First-principles data

Q: What does OFR2 give for Au6In5Bi (R32) (+3% uniaxial strain along [1-100])?
A: The calculated band gap is 0.0 eV.

Q: What does evGW@r2SCAN give for tetragonal Na₂SrSnSe₄ (I-42m)?
A: The calculated band gap is 3.8 eV.

Q: What does r2SCAN meta-GGA give for Ni2In-type SrF2 (P63/mmc) (at 6 GPa)?
A: The calculated band gap is 7.3 eV.

Q: What does HSE06 hybrid DFT give for trigonal Pd₂AuAgSn₄ (P-3m1) (+0.5% [0001] uniaxial strain)?
A: The calculated band gap is 0.0 eV.

Q: What does TM give for monoclinic In₂Al₃N₅ (C2/m) ((001)-plane biaxial strain: +2%, cell clamped out of plane)?
A: The calculated band gap is 1.9 eV.

Q: What does SOGGA11 give for rhombohedral Hg₅Se₄Te (R3m) (+3% isotropic strain within the (0001) plane) (remark: doubtful: so small a gap may close between the k-points)?
A: The calculated band gap is 0.0 eV.

Task: estimate the HSE06 hybrid DFT result for monoclinic Zn₃HgSe₄ (Cm).
Answer: calculated band gap 1.5 eV

Q: What does PBEsol+DMFT give for tetragonal Ti₂Mn₂Ir₂GaAl (P-4m2)?
A: The calculated band gap is 0.0 eV.

Q: What does DFT-LDA give for wurtz-stannite Cu₂ZnSiS₄ (+0.75% [001] uniaxial strain)?
A: The calculated band gap is 1.2 eV.
Measurements on unstrained Cu2ZnSiS4 (orthorhombic, wurtzite-derived, Pmn21) find a band gap of 3.04 eV.

Q: What does evGW0@r2SCAN give for cubic Xe (Fm-3m)?
A: The calculated band gap is 10.2 eV.
In the lab, Xe (solid, Fm-3m) shows a band gap of 9.28 eV (exciton absorption spectrum).

Q: What does r2SCAN meta-GGA give for ScNiO3 (Pnma)?
A: The calculated band gap is 0.0 eV.

Task: estimate the optB88-vdW result for ScSb3S3Te3 (Pm).
Answer: calculated band gap 0.4 eV

Task: estimate the DFT (PBEsol) result for triclinic Zn₂Ge₂PAs₃ (P1) (-2% [100] uniaxial strain).
Answer: calculated band gap 0.0 eV

Task: estimate the r2SCAN meta-GGA result for Bi12HfO20 (I23) (+2.4% biaxial strain in the (001) plane).
Answer: calculated band gap 2.7 eV

Task: estimate the HSE06 hybrid DFT result for monoclinic Ca₂NbN₃ (C2/c).
Answer: calculated band gap 3.4 eV

Task: estimate the PBEsol+DMFT result for tetragonal BeMnSe₂ (I-42d).
Answer: calculated band gap 3.2 eV

Task: estimate the HSE06+D3 result for triclinic C₁₈H₁₂ClN₃O₃ (P-1).
Answer: calculated band gap 3.1 eV

Task: estimate the HSE06 hybrid DFT result for trigonal Pb₆Se₅Te (P-3m1).
Answer: calculated band gap 0.9 eV

Task: estimate the r2SCAN meta-GGA result for Co2Pt2Ni3 (R-3m).
Answer: calculated band gap 0.0 eV

Task: estimate the HSE06 hybrid DFT result for trigonal Zr₃TiAs₄ (P3m1) (at p = 5 GPa).
Answer: calculated band gap 0.0 eV

Task: estimate the r2SCAN+rVV10 result for trigonal Ge₂Bi₂S₅ (P-3m1) (+2.4% isotropic strain within the (0001) plane).
Answer: calculated band gap 0.5 eV

Task: estimate the HSE06 hybrid DFT result for tetragonal Ni₉ZnSn₂ (P4/mmm).
Answer: calculated band gap 0.0 eV

Task: estimate the DFT (PBEsol) result for tetragonal Zr₄WN₄ (I4/m).
Answer: calculated band gap 0.0 eV

Task: estimate the HSE06 hybrid DFT result for ZrNbAg6 (Amm2).
Answer: calculated band gap 0.0 eV

Q: What does HSEsol give for HfZnGa2 (P4/mmm)?
A: The calculated band gap is 0.0 eV.

Task: estimate the HSE06 hybrid DFT result for orthorhombic V₂Pd₃Au₃ (Fmmm).
Answer: calculated band gap 0.0 eV

Q: What does HSE06 hybrid DFT give for trigonal In₅Ga₂AlN₈ (P3m1)?
A: The calculated band gap is 1.2 eV.

Q: What does AM05 give for monoclinic Hf₄CoSe₈ (C2/m)?
A: The calculated band gap is 0.0 eV.

Task: estimate the DFT (PBEsol) result for monoclinic BaSrIr₂Rh₄In₈ (P2/m).
Answer: calculated band gap 0.0 eV

Task: estimate the DFT (PBEsol) result for CoN (P63mc).
Answer: calculated band gap 0.0 eV

Q: What does r2SCAN meta-GGA give for trigonal NbCrMo₂C₂N₂ (P-3m1) (+1.5% [11-20] uniaxial strain)?
A: The calculated band gap is 0.0 eV.

Task: estimate the HSE06 hybrid DFT result for trigonal Fe₇InAl₄ (P-3m1).
Answer: calculated band gap 0.0 eV